Simulation summary

reaction Ru(cymene)(chd)* + O* → Ru(chd)* + cyclo[C(CH(CH3)2)CH(O)CHC(CH3)CHCH]* on Ru(0001), chd: 1,3-cyclohexadiene, cymene: p-cymene / harmonic transition-state theory on RPBE//rev-vdW-DF2 (remark: only an estimate, as no saddle converged) / log10 of the forward rate coefficient in s⁻¹ per surface site at 200 °C, for unit coverages of the reactants: -0.1 / log10 of the forward rate coefficient in s⁻¹ per surface site at 300 °C, for unit coverages of the reactants: 2.1 / log10 of the forward rate coefficient in s⁻¹ per surface site at 400 °C, for unit coverages of the reactants: 3.6 / lg(k_rev/s⁻¹) at 300 °C, site-normalised, unit coverages: -5.0
the reaction CHCHCHCC* → CHCHCH* + C2* on Si-terminated hexagonal MoSi2(10-11) / harmonic transition-state theory on RPBE//rev-vdW-DF2 / base-10 logarithm of the forward reaction rate constant in s⁻¹ at 200 °C: -10.9 / base-10 logarithm of the forward reaction rate constant in s⁻¹ at 300 °C: -6.7 / base-10 logarithm of the forward reaction rate constant in s⁻¹ at 400 °C: -3.7 / lg(k_rev/s⁻¹) at 300 °C, site-normalised, unit coverages: -0.5
reaction Mo(EtCp)2* + O* → Mo(cyclo[C(CH2CH2)CHCHCHCH])(EtCp)* + OH* on Mo(110) / harmonic transition-state theory on optB88-vdW//rev-vdW-DF2 (remark: the same calculation in rev-vdW-DF2 missed its lab check on barriers) / log10 of the forward rate coefficient in s⁻¹ per surface site at 200 °C, for unit coverages of the reactants: -3.8 / log10 of the forward rate coefficient in s⁻¹ per surface site at 300 °C, for unit coverages of the reactants: -1.0 / log10 of the forward rate coefficient in s⁻¹ per surface site at 400 °C, for unit coverages of the reactants: 1.0 / lg(k_rev/s⁻¹) at 300 °C, site-normalised, unit coverages: 6.8
conversion of adsorbed cyclo[C(CC)CCHCHCH] to adsorbed CCHCHCHCCC on NiAl(110) terminated by both Al and Ni / harmonic transition-state theory on RPBE//rev-vdW-DF2 / base-10 logarithm of the forward reaction rate constant in s⁻¹ at 200 °C: -0.8 / base-10 logarithm of the forward reaction rate constant in s⁻¹ at 300 °C: 1.7 / base-10 logarithm of the forward reaction rate constant in s⁻¹ at 400 °C: 3.5 / log10 kb(300 °C) in s⁻¹, backward reaction: 7.0
the reaction MoO2(NH3)Br* → MoO2(NH3)* + Br* on Mo/N-terminated β-Mo2N(001) / harmonic transition-state theory on rev-vdW-DF2 (remark: this method missed its lab check on barriers; the barrier may be too low, as DFT didn't follow the whole path) / base-10 logarithm of the forward reaction rate constant in s⁻¹ at 200 °C: 9.2 / base-10 logarithm of the forward reaction rate constant in s⁻¹ at 300 °C: 9.8 / base-10 logarithm of the forward reaction rate constant in s⁻¹ at 400 °C: 10.2 / lg(k_rev/s⁻¹) at 300 °C, site-normalised, unit coverages: 4.0
Al–acac bond scission (Al(acac)Cl2* → AlCl2* + acac*) over Al/Co-terminated CoAl(110), acac: acetylacetonate / harmonic transition-state theory on rev-vdW-DF2 (remark: this method missed its lab check on barriers) / base-10 logarithm of the forward reaction rate constant in s⁻¹ at 200 °C: 4.7 / base-10 logarithm of the forward reaction rate constant in s⁻¹ at 300 °C: 6.2 / base-10 logarithm of the forward reaction rate constant in s⁻¹ at 400 °C: 7.2 / lg(k_rev/s⁻¹) at 300 °C, site-normalised, unit coverages: 11.1 / common logarithm of the reaction probability per molecule striking the surface from the gas at 300 °C: 0.0
dissociation step *CHNC → *CH + *CN on the (111) facet of Ir / harmonic transition-state theory on rev-vdW-DF2 (remark: this method missed its lab check on barriers) / base-10 logarithm of the forward reaction rate constant in s⁻¹ at 200 °C: 5.3 / base-10 logarithm of the forward reaction rate constant in s⁻¹ at 300 °C: 6.7 / base-10 logarithm of the forward reaction rate constant in s⁻¹ at 400 °C: 7.6 / lg(k_rev/s⁻¹) at 300 °C, site-normalised, unit coverages: 0.2
the reaction CHNH2* → NH2* + CH* on Si-terminated CoSi2(111) / harmonic transition-state theory on r2SCAN+rVV10//rev-vdW-DF2 (remark: the same calculation in rev-vdW-DF2 missed its lab check on barriers) / base-10 logarithm of the forward reaction rate constant in s⁻¹ at 200 °C: 4.8 / base-10 logarithm of the forward reaction rate constant in s⁻¹ at 300 °C: 6.3 / base-10 logarithm of the forward reaction rate constant in s⁻¹ at 400 °C: 7.4 / lg(k_rev/s⁻¹) at 300 °C, site-normalised, unit coverages: 2.3
dissociation step *NH2NH → *NH2 + *NH on the (211) facet of Rh / harmonic transition-state theory on rev-vdW-DF2 (remark: this method missed its lab check on barriers) / base-10 logarithm of the forward reaction rate constant in s⁻¹ at 200 °C: 7.9 / base-10 logarithm of the forward reaction rate constant in s⁻¹ at 300 °C: 8.9 / base-10 logarithm of the forward reaction rate constant in s⁻¹ at 400 °C: 9.6 / lg(k_rev/s⁻¹) at 300 °C, site-normalised, unit coverages: -5.7
the reaction PtCl2(CO)2* + H* → PtCl(CO)2* + HCl* on Si-terminated PtSi(011) (axes b < a < c) / harmonic transition-state theory on optB88-vdW//rev-vdW-DF2 (remark: the same calculation in rev-vdW-DF2 missed its lab check on barriers; a pose with a barely broken bond is lower; further bonds break past the saddle) / log10 of the forward rate coefficient in s⁻¹ per surface site at 200 °C, for unit coverages of the reactants: 4.9 / log10 of the forward rate coefficient in s⁻¹ per surface site at 300 °C, for unit coverages of the reactants: 6.4 / log10 of the forward rate coefficient in s⁻¹ per surface site at 400 °C, for unit coverages of the reactants: 7.4
elementary step Ta(NH2)Cl2(ad) → TaCl2(ad) + NH2(ad) on ε-TaN(10-11) terminated by N atoms / harmonic transition-state theory on rev-vdW-DF2 (remark: this method missed its lab check on barriers) / base-10 logarithm of the forward reaction rate constant in s⁻¹ at 200 °C: 6.2 / base-10 logarithm of the forward reaction rate constant in s⁻¹ at 300 °C: 7.5 / base-10 logarithm of the forward reaction rate constant in s⁻¹ at 400 °C: 8.4 / lg(k_rev/s⁻¹) at 300 °C, site-normalised, unit coverages: 4.5
hydrogen transfer from adsorbed CH3NH to the Si-terminated TiSi(210) surface (b < c < a setting) to form adsorbed CH3N / harmonic transition-state theory on RPBE//rev-vdW-DF2 / base-10 logarithm of the forward reaction rate constant in s⁻¹ at 200 °C: 4.5 / base-10 logarithm of the forward reaction rate constant in s⁻¹ at 300 °C: 6.1 / base-10 logarithm of the forward reaction rate constant in s⁻¹ at 400 °C: 7.1 / lg(k_rev/s⁻¹) at 300 °C, site-normalised, unit coverages: 2.4
Al(C2H5)I* → Al(C2H5)* + I* on Al/Sc-terminated Al3Sc(111) / harmonic transition-state theory on RPBE//rev-vdW-DF2 / base-10 logarithm of the forward reaction rate constant in s⁻¹ at 200 °C: 12.2 / base-10 logarithm of the forward reaction rate constant in s⁻¹ at 300 °C: 12.2 / base-10 logarithm of the forward reaction rate constant in s⁻¹ at 400 °C: 12.3 / lg(k_rev/s⁻¹) at 300 °C, site-normalised, unit coverages: 11.0
decomposition of surface-bound CFO to surface-bound CF and oxygen adatom on Cu(111) / harmonic transition-state theory on optB88-vdW//rev-vdW-DF2 (remark: the same calculation in rev-vdW-DF2 missed its lab check on barriers) / base-10 logarithm of the forward reaction rate constant in s⁻¹ at 200 °C: -10.6 / base-10 logarithm of the forward reaction rate constant in s⁻¹ at 300 °C: -6.6 / base-10 logarithm of the forward reaction rate constant in s⁻¹ at 400 °C: -3.8 / lg(k_rev/s⁻¹) at 300 °C, site-normalised, unit coverages: 5.9
reaction Al(CH3CH(CH3)O)(N(CH3)2)2* → Al(CH3CH(CH3)O)(N(CH3)2)* + N(CH3)2* on Al-terminated γ-TiAl(110) / harmonic transition-state theory on RPBE//rev-vdW-DF2 / base-10 logarithm of the forward reaction rate constant in s⁻¹ at 200 °C: 8.9 / base-10 logarithm of the forward reaction rate constant in s⁻¹ at 300 °C: 9.8 / base-10 logarithm of the forward reaction rate constant in s⁻¹ at 400 °C: 10.5 / lg(k_rev/s⁻¹) at 300 °C, site-normalised, unit coverages: 7.5 / common logarithm of the reaction probability per molecule striking the surface from the gas at 300 °C: -1.3
the reaction Zn(C2H5)F* → ZnF* + C2H5* on W(110) / harmonic transition-state theory on optB88-vdW//rev-vdW-DF2 (remark: the same calculation in rev-vdW-DF2 missed its lab check on barriers; an adsorbate has partly split; no saddle, as the path falls straight to the products; further bonds break past the saddle) / base-10 logarithm of the forward reaction rate constant in s⁻¹ at 200 °C: 11.4 / base-10 logarithm of the forward reaction rate constant in s⁻¹ at 300 °C: 11.3 / base-10 logarithm of the forward reaction rate constant in s⁻¹ at 400 °C: 11.2
reaction Ti(N(CH3)2)2(NH)Cl2* → Ti(N(CH3)2)2(NH)Cl* + Cl* on N/Ti-terminated TiN(100) / harmonic transition-state theory on rev-vdW-DF2 (remark: this method missed its lab check on barriers) / base-10 logarithm of the forward reaction rate constant in s⁻¹ at 200 °C: 7.0 / base-10 logarithm of the forward reaction rate constant in s⁻¹ at 300 °C: 8.1 / base-10 logarithm of the forward reaction rate constant in s⁻¹ at 400 °C: 8.8 / lg(k_rev/s⁻¹) at 300 °C, site-normalised, unit coverages: 6.0
the reaction Mo((CH3)3CN)2(N(CH3)2)2* → Mo((CH3)3CN)2(N(CH3)2)* + N(CH3)2* on Si-terminated Mo3Si(110) / harmonic transition-state theory on r2SCAN+rVV10//rev-vdW-DF2 (remark: the same calculation in rev-vdW-DF2 missed its lab check on barriers; the barrier may be far too high, as the path may not begin at the reactant's lowest pose) / base-10 logarithm of the forward reaction rate constant in s⁻¹ at 200 °C: 4.2 / base-10 logarithm of the forward reaction rate constant in s⁻¹ at 300 °C: 5.8 / base-10 logarithm of the forward reaction rate constant in s⁻¹ at 400 °C: 6.9 / lg(k_rev/s⁻¹) at 300 °C, site-normalised, unit coverages: -2.9 / common logarithm of the reaction probability per molecule striking the surface from the gas at 300 °C: 0.0
reaction CH2C(CH)CH2* → CH2C(CH)CH* + H* on Ru/Si-terminated CsCl-type RuSi(110) / harmonic transition-state theory on rev-vdW-DF2 (remark: this method missed its lab check on barriers) / base-10 logarithm of the forward reaction rate constant in s⁻¹ at 200 °C: 5.1 / base-10 logarithm of the forward reaction rate constant in s⁻¹ at 300 °C: 6.4 / base-10 logarithm of the forward reaction rate constant in s⁻¹ at 400 °C: 7.4 / lg(k_rev/s⁻¹) at 300 °C, site-normalised, unit coverages: 9.8
reaction Al(dmap)Cl2* → Al(dmap)Cl* + Cl* on Al-terminated θ-CuAl2(001), dmap: 1-dimethylamino-2-propoxide / harmonic transition-state theory on rev-vdW-DF2 (remark: this method missed its lab check on barriers) / base-10 logarithm of the forward reaction rate constant in s⁻¹ at 200 °C: 8.9 / base-10 logarithm of the forward reaction rate constant in s⁻¹ at 300 °C: 9.6 / base-10 logarithm of the forward reaction rate constant in s⁻¹ at 400 °C: 10.0 / lg(k_rev/s⁻¹) at 300 °C, site-normalised, unit coverages: 9.7 / common logarithm of the reaction probability per molecule striking the surface from the gas at 300 °C: 0.0
decomposition of adsorbed cyclo[C(CHCH3)CHCHCHCH] to adsorbed cyclo[C(CHCH2)CHCHCHCH] and adsorbed H on Si-terminated IrSi(011) (cell axes b < a < c) / harmonic transition-state theory on optB88-vdW//rev-vdW-DF2 (remark: the same calculation in rev-vdW-DF2 missed its lab check on barriers) / base-10 logarithm of the forward reaction rate constant in s⁻¹ at 200 °C: 1.1 / base-10 logarithm of the forward reaction rate constant in s⁻¹ at 300 °C: 3.2 / base-10 logarithm of the forward reaction rate constant in s⁻¹ at 400 °C: 4.6 / lg(k_rev/s⁻¹) at 300 °C, site-normalised, unit coverages: 6.3 / common logarithm of the reaction probability per molecule striking the surface from the gas at 300 °C: 0.0
*Al(CH3)3Cl + *RuCl(CO)3 → *Ru(CH3)Cl(CO)3 + *Al(CH3)2Cl on Al-terminated RuAl(100) / harmonic transition-state theory on rev-vdW-DF2 (remark: this method missed its lab check on barriers; an adsorbate has partly split) / log10 of the forward rate coefficient in s⁻¹ per surface site at 200 °C, for unit coverages of the reactants: -0.4 / log10 of the forward rate coefficient in s⁻¹ per surface site at 300 °C, for unit coverages of the reactants: 2.0 / log10 of the forward rate coefficient in s⁻¹ per surface site at 400 °C, for unit coverages of the reactants: 3.7
reaction EtCpH* → (EtCp)* + H* on Ni/Si-terminated NiSi(111), EtCpH: 1-ethylcyclopentadiene / harmonic transition-state theory on optB88-vdW//rev-vdW-DF2 (remark: the same calculation in rev-vdW-DF2 missed its lab check on barriers) / base-10 logarithm of the forward reaction rate constant in s⁻¹ at 200 °C: 7.6 / base-10 logarithm of the forward reaction rate constant in s⁻¹ at 300 °C: 8.6 / base-10 logarithm of the forward reaction rate constant in s⁻¹ at 400 °C: 9.3 / lg(k_rev/s⁻¹) at 300 °C, site-normalised, unit coverages: 2.9 / common logarithm of the reaction probability per molecule striking the surface from the gas at 300 °C: 0.0
SiI3(ads) → SiI2(ads) + I(ads) on Ni-terminated δ-Ni2Si(100) (axes b < a < c) / harmonic transition-state theory on r2SCAN+rVV10//rev-vdW-DF2 (remark: the same calculation in rev-vdW-DF2 missed its lab check on barriers; no saddle was found on the path) / base-10 logarithm of the forward reaction rate constant in s⁻¹ at 200 °C: 13.0 / base-10 logarithm of the forward reaction rate constant in s⁻¹ at 300 °C: 13.0 / base-10 logarithm of the forward reaction rate constant in s⁻¹ at 400 °C: 13.1